First-principles data

The Rh interstitial (Rh_i) in hexagonal gallium nitride (q = +3) was studied in DFT-r2SCAN (remark: such values missed their lab check), where its mean N 1s BE shift vs. defect-free bulk in the initial-state approximation (3 atoms 2.2 Å from the defect centre, lower-valued of 2 groups at this distance) equals 1.95 eV and its mean N 1s BE shift vs. defect-free bulk in the initial-state approximation (3 atoms 2.2 Å from the defect centre, higher-valued of 2 groups at this distance) equals 2.07 eV.
An Al–vacancy defect pair (Al_B–V_N) in h-boron nitride in P6_3/mmc (using measured cell parameters, net charge +1) was studied in DFT-r2SCAN (remark: such values missed their lab check), where its initial-state contribution to the N 1s XPS binding-energy shift from the pristine crystal, averaged over 2 atoms 2.1 Å from the defect centre equals -0.26 eV, its mean N 1s BE shift vs. defect-free bulk in the initial-state approximation (2 atoms 2.6 Å from the defect centre, lower-valued of 2 groups at this distance) equals 1.47 eV, its initial-state ΔEB(N 1s) w.r.t. perfect crystal (one atom at r = 2.6 Å from defect center, higher-valued of 2 site types at this r) equals 2.08 eV and its initial-state contribution to the N 1s XPS binding-energy shift from the pristine crystal, averaged over 2 atoms 3.0 Å from the defect centre equals 1.35 eV.